Calculated properties

* Si$_{2}$H$_{6}$ adsorbed on the Si-terminated (110) face of Mo$_{3}$Si after preadsorption of 3.7 N(CH$_{3}$)$_{2}$ species per nm², 1.35 nm² of surface per periodic cell: rev-vdW-DF2 (remark: the layer rearranges into a higher form than its reference, and a lower one may exist; an adsorbate has partly split; an adsorbed state may be short-lived; the search may have missed a lower arrangement of the layer) smallest bond length between Si of the adsorbate and Mo of the surface 2.61 Å, shortest Si(adsorbate)–Si(surface) bond length 2.63 Å, smallest bond length between H of the adsorbate and Mo of the surface 1.81 Å, longest intra-adsorbate Si-H bond length 1.66 Å, length of the Si–Si bond in the adsorbed state 2.92 Å